Computed values

compound & symmetry & system & method & result \\
\hline
CuAuSn & I4/mmm, No. 139 & (110) surface, Cu termination above AuSn and, on the other side, AuSn termination above Cu & DFT-r2SCAN & mean E_surf 0.82 J m⁻²; average tensile surface stress (τ11 + τ22)/2 0.4 N/m \\
Sc2RuZn3 & R-3m & (10-11) surface, ending in Sc over Zn and, on the other side, ending in RuZn2 over Sc & DFT-r2SCAN & mean E_surf 1.59 J m⁻²; average tensile surface stress (τ11 + τ22)/2 0.8 N/m \\
pyrochlore La₂Ir₂O₇ & - & (110) surface, 2 O termination above LaIr and, on the other side, LaIrO₃ termination above 2 O & DFT-r2SCAN & mean E_surf 1.22 J m⁻²; average tensile surface stress (τ11 + τ22)/2 -0.9 N/m \\
MgCd₂ZnSe₄ & I4̄, No. 82 & (102) surface, Se termination above MgCd₂ZnSe₃ and, on the other side, MgCd₂ZnSe₃ termination above Se & r2SCAN+rVV10 & mean E_surf 0.53 J m⁻²; average tensile surface stress (τ11 + τ22)/2 0.2 N/m \\
V₃Zn₂ & I4/mmm, No. 139 & (001) surface, V termination above V and, on the other side, Zn termination above V and Zn & DFT-r2SCAN & mean E_surf 2.12 J m⁻²; average tensile surface stress (τ11 + τ22)/2 1.4 N/m \\
Hf7TiO16 & P1 & (010) surface, ending in half a plane of O over O and O and, on the other side, ending in half a plane of O over O and 2 O & DFT-r2SCAN & mean E_surf 1.36 J m⁻²; average tensile surface stress (τ11 + τ22)/2 4.0 N/m \\
KTi₅Se₈ & C2/m, No. 12 & (401̄) surface, Se termination above Ti and, on the other side, Se termination above Se and Ti & DFT-r2SCAN & mean E_surf 0.41 J m⁻²; average tensile surface stress (τ11 + τ22)/2 0.6 N/m \\
Cu₂O & P2₁/m, No. 11 & (111̄) surface, a half-occupied layer of O termination above 2 Cu & DFT-r2SCAN & mean E_surf 0.55 J m⁻²; average tensile surface stress (τ11 + τ22)/2 0.3 N/m \\
Ba₃In₂Al₃ & P6₃/mmc, No. 194 & (101̄1) surface, BaAl termination above Ba and, on the other side, Ba termination above In & DFT-r2SCAN & mean E_surf 0.62 J m⁻²; average tensile surface stress (τ11 + τ22)/2 0.1 N/m \\
Cu₃Cr₄(PO₄)₆ & P1̄, No. 2 & (011̄) surface, O termination above a half-occupied layer of O, Cu and PO₂ & r2SCAN+U & mean E_surf 1.03 J m⁻²; occupied surface-state energy referenced to the valence band top 0.15 eV; average tensile surface stress (τ11 + τ22)/2 1.8 N/m \\
tetragonal La₄Ni₃O₁₀ & - & (001) surface, O termination above La, NiO₂ and LaO & DFT-r2SCAN & mean E_surf 1.10 J m⁻²; average tensile surface stress (τ11 + τ22)/2 3.5 N/m \\
AgAuZn₂ & Fm3̄m, No. 225 & (111) surface, Ag termination above Zn and, on the other side, Zn termination above Au & DFT-r2SCAN & mean E_surf 1.07 J m⁻²; average tensile surface stress (τ11 + τ22)/2 1.4 N/m \\
SeS & P1, No. 1 & (001) surface, a half-occupied layer of Se termination above Se, S and Se and, on the other side, a half-occupied layer of Se termination above S, S, Se and S & r2SCAN+rVV10 & mean E_surf 0.30 J m⁻²; average tensile surface stress (τ11 + τ22)/2 -0.1 N/m \\
Zn5TeSe4 & R3m & (01-120) surface, ending in Zn5TeSe4 over Zn5TeSe4 & DFT-r2SCAN & mean E_surf 0.37 J m⁻²; average tensile surface stress (τ11 + τ22)/2 0.3 N/m \\
ordered GeSe₀.₂₅S₀.₇₅ & Pm, No. 6 & (103) surface, Ge termination above 2 S and, on the other side, GeSeS termination above Ge & r2SCAN+rVV10 & mean E_surf 0.26 J m⁻²; average tensile surface stress (τ11 + τ22)/2 0.3 N/m \\
CoNi₃Si₄ & Pm, No. 6 & (100) surface, Si termination above CoNi and, on the other side, Si termination above 2 Ni & DFT-r2SCAN & mean E_surf 2.64 J m⁻²; average tensile surface stress (τ11 + τ22)/2 1.8 N/m \\